Computed values

With r2SCAN with HSE06 band edges, we obtain for Ti on Nb's site in LaNbO4 (I41/a) (in the growth that favours it most) (remark: further charges may be stable) a defect formation energy at the valence band maximum (q = +2) of -0.10 eV and a defect formation energy at the valence band maximum (q = -1) of 3.02 eV.
With DFT-r2SCAN, we obtain for stannite GaZn2CuSe4 a polaron-renormalised hole mass of 0.72 m_0.
Calculations on Mn incorporated on the Ho sublattice in orthorhombic CdHoCsTe3 (Cmcm, #63) (under the most favorable growth conditions for the defect) with r2SCAN+rVV10 with HSE06 band edges yield a defect formation energy at the valence band maximum (q = +1) of 0.89 eV, a defect formation energy at the valence band maximum (q = 0) of 0.74 eV and a defect formation energy at the valence band maximum (q = -1) of 1.32 eV.
Calculations on the 193Ir Mössbauer parameters of orthorhombic Al4PdIrY2 (Amm2, #38) with DFT-r2SCAN yield an Ir Mössbauer ΔEQ of -1.21 mm/s, an EFG Vzz (Ir) of -7.48 ×10²¹ V/m² and an asymmetry parameter of the electric field gradient at Ir of 0.55.
With DFT-r2SCAN, we obtain for the 193Ir Mössbauer parameters of orthorhombic IrNi2Cr (Pmm2, #25) an Ir Mössbauer ΔEQ of 1.52 mm/s, an EFG Vzz (Ir) of 8.77 ×10²¹ V/m² and an asymmetry parameter of the electric field gradient at Ir of 0.89.
With r2SCAN shifted to the HSE06 gap, we obtain for monoclinic BiBa2O4 (C2, #5) an α at 589 nm (direct transitions only) of 16 per μm.
Calculations on orthorhombic Pt3Pd3Fe2 (Pmmm, #47) with r2SCAN with spin–orbit coupling yield a magnetocrystalline anisotropy constant of 0.74 MJ/m³, an E_MCA of 0.27 meV per magnetic atom, a magnetocrystalline anisotropy field μ₀H_A of 2.0 T, a magnetic hardness parameter of 1.03 and an upper bound on (BH)_max of 176 kJ/m³.
With DFT-r2SCAN, we obtain for tetragonal ScSr2O4 (I4/mmm, #139) a Dsw of 952 meV Å² and an exchange stiffness of 3.6 pJ/m.